DFT results

With GFN1-xTB (tight binding), we obtain for ordered Sn0.5Ge0.25Si0.25 [No. 25] (biaxially strained by +1.5% in the (100) plane, cell otherwise fixed) an energy relative to the unstrained cell of 5.845 meV/atom and a mean in-plane stress, positive in tension of 2.135 GPa.

Calculations on a sheet of TaS2 (+4% biaxial strain in its plane) with MACE-MPA-0 (machine-learned potential) yield an energy relative to the unstrained cell of 35.05 meV/atom and a mean in-plane stress, positive in tension of 3.796 N/m.

With SevenNet-0 (machine-learned potential), we obtain for Sr2TiSnO6 [I4/m] (+2% uniaxial strain along [110]) an energy relative to the unstrained cell of 3.283 meV/atom and a uniaxial stress, positive in tension of 3.976 GPa.

Calculations on γ-AlH3 (+1% uniaxial strain parallel to [100]) with RPBE yield an energy relative to the unstrained cell of 0.022 meV/atom and a uniaxial stress, positive in tension of 0.762 GPa.